Simulation summary

When the (11-20) surface of MgHgTe2 (space group P3m1) (9.2 Å film) is calculated with rev-vdW-DF2 (remark: doubtful: it includes the strain energy of another functional's geometry), the surface energy is 0.29 J/m².
When Sc₂PdAg(110) (space group #225) (film thickness 7.0 Å) is calculated with vdW-DF3-opt2 (remark: doubtful: it includes the strain energy of another functional's geometry), the surface energy is 1.34 J/m².
When the (110) surface of BaPdGa (space group P213) (9.6 Å film) is calculated with SevenNet-0 (machine-learned potential), the surface energy is 0.40 J/m².
When a (001) slab of cobalt(II) tellurite (CoTeO₃) (space group #62) (film thickness 7.9 Å) is calculated with DFT (r2SCAN) (remark: not the ground state), the surface energy is 0.64 J/m².